Formula; System; Functional; Remark; Result
gas-phase reaction ScCl2(SH) → ScCl2 + SH; -; ωB97M(2)//PBE0-D3(BJ); not checked against measurements; bond dissociation enthalpy at 298 K 379.6 kJ/mol
OH-terminated m-HfO2(-111) (terminal OH: 2.3 nm⁻², bridging OH: 2.3 nm⁻²); "N atom (in C6H18HfN3; bonded to 2 C and Hf, and to Hf of the surface; one of 2 alike) of the adsorbed product of the step O-H* + HfCp(NMe2)3 → O-Hf(NMe2)3* + CpH, surface concentration Γ = 0.76 nm⁻²"; PBEsol ΔSCF on r2SCAN+rVV10 geometries; "its lab check passed, but had no case like this; the product may have lower forms"; core-level N 1s binding energy (from the vacuum level of the adsorbate-free surface, calibrated to one measured line) 403.23 eV
gas-phase ion-pair formation e⁻ + Al(OMe) → Al⁺ + OCH3⁻ + e⁻; -; B2GP-PLYP-D3(BJ)//ωB97X-D3(BJ); not checked against measurements; thermochemical threshold energy at 0 K 9.43 eV
bare W(110); "reaction MoCl5 → MoCl4* + Cl* at a full inhibitor layer of trimethoxy(phenyl)silane (bound by SiPh(OMe)3 → SiC9H13O3* + ½ H2; 1.3 per nm²), less one molecule per cell,, 1.48 nm² cell, gas at 10 Pa"; transition-state theory on rev-vdW-DF2//r2SCAN+rVV10; "not checked against measurements; an unconfirmed saddle; with estimated vibrations"; "Arrhenius activation energy of the reaction from the adsorbed state (400 °C) 0.17 eV; log10 of the rate constant of the reaction from the adsorbed state in s⁻¹ (400 °C) 11.9; log10 of the forward rate per site in s⁻¹, ignoring the reverse reaction (400 °C) 4.1"